Calculated properties

Formula, Space group, Functional, Result
La2ZnSi3, Fmmm, r2SCAN, mean Bader charge (La) 1.38 e; mean Bader charge (Zn) -0.41 e; mean Bader charge (Si) -0.79 e
In3ZrS6, P21/m, r2SCAN, mean Bader charge (In) 1.23 e; mean Bader charge (Zr) 2.17 e; mean Bader charge (S) -0.97 e
La2ScGe2, No. 127, r2SCAN, mean Bader charge (La) 1.23 e; mean Bader charge (Sc) 0.87 e; mean Bader charge (Ge) -1.67 e
PaGeO4Br, No. 12, r2SCAN, mean Bader charge (Pa) 3.00 e; mean Bader charge (Ge) 2.52 e; mean Bader charge (O) -1.24 e; mean Bader charge (Br) -0.57 e
CaAgAu4, No. 216, r2SCAN, mean Bader charge (Ca) 1.48 e; mean Bader charge (Ag) 0.03 e; mean Bader charge (Au) -0.38 e
AsP, No. 156, r2SCAN+rVV10, mean Bader charge (As) 0.19 e; mean Bader charge (P) -0.19 e
YScPt4In2, P-6m2, r2SCAN, mean Bader charge (Y) 1.83 e; mean Bader charge (Sc) 1.72 e; mean Bader charge (Pt) -1.22 e; mean Bader charge (In) 0.67 e
Ti2CoIr2CuIn2, No. 115, r2SCAN, mean Bader charge (Ti) 1.48 e; mean Bader charge (Co) -0.21 e; mean Bader charge (Ir) -1.72 e; mean Bader charge (Cu) -0.23 e; mean Bader charge (In) 0.46 e
Ti2VGa, No. 40, r2SCAN, mean Bader charge (Ti) 0.77 e; mean Bader charge (V) 0.03 e; mean Bader charge (Ga) -1.58 e
Rb2LiMoF6, No. 225, r2SCAN+U, mean Bader charge (Rb) 0.90 e; mean Bader charge (Li) 0.93 e; mean Bader charge (Mo) 2.13 e; mean Bader charge (F) -0.81 e
Zr5AgPb3, No. 193, r2SCAN, mean Bader charge (Zr) 1.12 e; mean Bader charge (Ag) -1.03 e; mean Bader charge (Pb) -1.52 e
HfPdPtCu, No. 119, r2SCAN, mean Bader charge (Hf) 1.85 e; mean Bader charge (Pd) -0.61 e; mean Bader charge (Pt) -1.17 e; mean Bader charge (Cu) -0.07 e
SrRuTaO6, No. 149, r2SCAN, mean Bader charge (Sr) 1.71 e; mean Bader charge (Ru) 2.15 e; mean Bader charge (Ta) 3.00 e; mean Bader charge (O) -1.14 e
Zr9VO20, P1, r2SCAN+U, mean Bader charge (Zr) 2.68 e; mean Bader charge (V) 2.23 e; mean Bader charge (O) -1.32 e
C6H10Cu2N20, No. 14, r2SCAN+rVV10, mean Bader charge (Cu) 1.13 e; mean Bader charge (C) 0.48 e; mean Bader charge (N) -0.31 e; mean Bader charge (H) 0.10 e
CaAg2SnSe4, Imma, r2SCAN, mean Bader charge (Ag) 0.43 e; mean Bader charge (Ca) 1.47 e; mean Bader charge (Sn) 1.23 e; mean Bader charge (Se) -0.89 e
LaCr2Si2C, P4/mmm, r2SCAN, mean Bader charge (La) 1.48 e; mean Bader charge (Cr) 0.80 e; mean Bader charge (Si) -0.82 e; mean Bader charge (C) -1.45 e
YPd14Sn, P4/mmm, r2SCAN, mean Bader charge (Y) 1.73 e; mean Bader charge (Pd) -0.19 e; mean Bader charge (Sn) 0.88 e
U3Fe2Ge7, Cmmm, r2SCAN, mean Bader charge (U) 1.45 e; mean Bader charge (Fe) -0.23 e; mean Bader charge (Ge) -0.55 e
HfZrMoZn, No. 99, r2SCAN, mean Bader charge (Hf) 1.09 e; mean Bader charge (Zr) 1.14 e; mean Bader charge (Mo) -1.22 e; mean Bader charge (Zn) -1.01 e
C10H13ClN4O, No. 9, r2SCAN+rVV10, mean Bader charge (C) 0.53 e; mean Bader charge (H) 0.10 e; mean Bader charge (O) -1.21 e; mean Bader charge (N) -1.30 e; mean Bader charge (Cl) -0.24 e
SrMgSn3, No. 119, r2SCAN, mean Bader charge (Sr) 1.41 e; mean Bader charge (Mg) 1.50 e; mean Bader charge (Sn) -0.97 e
MgPd3, Pmmn, r2SCAN, mean Bader charge (Mg) 1.61 e; mean Bader charge (Pd) -0.54 e
TiPt12Ga3, No. 123, r2SCAN, mean Bader charge (Ti) 1.71 e; mean Bader charge (Pt) -0.39 e; mean Bader charge (Ga) 0.98 e